Ti3MoRu2 in P4/mmm, (101) surface, 11.6 Å film by DFT-HSE06 (remark: doubtful: it includes the strain energy of another functional's geometry) → surface formation energy 2.84 J/m^2
InAgMgSeS₂ in Cm, #8 by DFT-PBEsol → effective mass of electrons 0.12 m₀
In₅P₄Sb in Cm, #8, neutral native antimony interstitial, 30-atom cell, μi = μi(pure element) by DFT-r2SCAN → E_form 3.57 eV
rock-salt HfC in Fm-3m by PBEsol+U → near-Fermi-level density of states (DOS, window half-width ≈ 0.4 eV) 0.142 states/eV per atom
Al₆FeGe₂ in P6̄2m, #189, (101̄0) face, film thickness 11.7 Å by DFT-r2SCAN → surface formation energy 0.68 J/m^2
CuI₂Br in P2₁/m, #11 by SevenNet-l3i5 (machine-learned potential) → modulus of rigidity (Hill average) 5.23 GPa, Young's modulus (Voigt–Reuss–Hill average) 13.92 GPa, Poisson's ratio (Hill) 0.332, longitudinal wave velocity of the polycrystalline aggregate 2.083 km s⁻¹, isotropic aggregate VS 1.044 km s⁻¹, Debye temperature from elastic constants 107.2 K
Au₈Sb in I4/mmm, #139, (1 1 0) face, film thickness 12.6 Å by optB88-vdW (remark: doubtful: it includes the strain energy of another functional's geometry) → surface formation energy 1.21 J/m^2
Ga₃In₃Sc₂N₈ in Cm, #8, neutral indium vacancy defect (site 2 of 3), 32-atom cell, μi = μi(pure element) by DFT-HSE06 (remark: doubtful: it includes the strain energy of another functional's geometry) → E_form 6.11 eV